Calculated properties

When orthorhombic BaHg₂ (space group Imma) is calculated with HSE03, the mean density of states in a window of roughly ±0.4 eV centred on EF is 0.668 states/eV per atom.

We ran r2SCAN meta-GGA on Nb_Zr[0] in rhombohedral ZrNb₅N₆ (space group R32) (48-atom cell) and found that its mean density of states in a window of roughly ±0.4 eV centred on EF is 0.270 states/eV per atom.

We ran GGA-PBEsol on a (101̄0) slab of rhombohedral La₂IrAg (space group R3̄m) (12.1 Å film) (remark: doubtful: the cells may differ in a second way, such as a distortion that only some of them made, so their differences needn't come from the stated change) and found that its electron work function is 2.83 eV.

When ScCu6Si2 (space group P4/mmm) is calculated with r2SCAN meta-GGA, the lattice parameter a is 3.836 Å and the unit cell dimension c is 8.066 Å.

When a nanosheet of monoclinic uranyl metaborate (space group C2/c) (2 layers) is calculated with HSE06+D3(BJ) (remark: doubtful), the effective mass of electrons is 6.98 m0.

When a (110)-oriented film of RuPtNi₂Al₂ (about 8 Å thick) is calculated with r2SCAN meta-GGA, the electron work function is 4.91 eV.

When a (001) slab of TiSi2-type RuAl₂ (8.8 Å film) is calculated with DFT-LDA, the electron work function is 4.53 eV.

When a (10-10) film of AlSiO3 (about 8 Å thick (on the ordered crystal's own axes)) is calculated with N12-SX, the calculated minimum direct band gap is 5.309 eV.

We ran r2SCAN meta-GGA on V_Pt[0] (site 1 of 5) in orthorhombic CoPt₅ (space group Amm2) (36-atom cell, Co-rich) and found that its E_form is 0.95 eV.

We ran r2SCAN meta-GGA on a (112̄0) slab of trigonal SrNiTeO₆ (space group P312) (7.5 Å film) (remark: doubtful: the cells may be in different spin or electronic states, so their differences needn't come from the stated change) and found that its ionisation energy is 6.30 eV.

When a (110)-oriented film of K₂NaZnF₆ (about 9 Å thick) is calculated with GGA-PBEsol, the electron work function is 7.59 eV.

When Y_W in omega-tungsten diboride (25% Y) is calculated with PBEsol+SOC, the mean density of states in a window of roughly ±0.4 eV centred on EF is 0.267 states/eV per atom.